{"compound": "TlInF₃", "space_group": "I4/mmm", "method": "LDA", "remark": "doubtful: it includes the strain energy of another functional's geometry", "E_form [eV per atom]": -2.3}
{"compound": "Nb₅In₂", "space_group": "C2/m", "method": "HSE06", "remark": "doubtful: it includes the strain energy of another functional's geometry", "E_form [eV per atom]": 0.0}
{"compound": "ScCuSnS₃", "space_group": "Cmc2₁", "method": "r²SCAN+SOC", "remark": "doubtful: it includes the strain energy of another functional's geometry", "E_form [eV per atom]": -1.1}
{"compound": "LaY₅SbAs₅", "space_group": "P1", "method": "PBEsol", "E_form [eV per atom]": -1.5}
{"compound": "NaAg₂AsO₄", "space_group": "I-42m", "method": "r²SCAN+D3(BJ)-ATM", "E_form [eV per atom]": -1.1}
{"compound": "BaCuAs", "space_group": "I4₁md", "method": "r²SCAN+D3(BJ)+SOC", "remark": "doubtful: it includes the strain energy of another functional's geometry", "E_form [eV per atom]": -0.9}
{"compound": "Zr₂S₃Se", "space_group": "C2/m", "system": "two-dimensional (2D) nanosheet, 1-layer", "method": "r²SCAN+D3(BJ)", "E_form [eV per atom]": -1.7}
{"compound": "Hf2TiSi2", "space_group": "P4/mbm", "method": "PBEsol", "E_form [eV per atom]": -0.9}
{"compound": "TaMoReS₆", "space_group": "Cm", "method": "BEEF-vdW", "E_form [eV per atom]": -0.9}
{"compound": "Ca₂PdPtIn", "space_group": "C2", "method": "r2SCAN", "E_form [eV per atom]": -0.9}
{"compound": "diyttrium triselenide", "space_group": "C2/c", "method": "mBEEF", "remark": "doubtful: it includes the strain energy of another functional's geometry", "E_form [eV per atom]": -2.1}
{"compound": "Sn₃GeS₆SeTe", "space_group": "Cm", "method": "PET-OMat-S (machine-learned potential)", "E_form [eV per atom]": -0.3}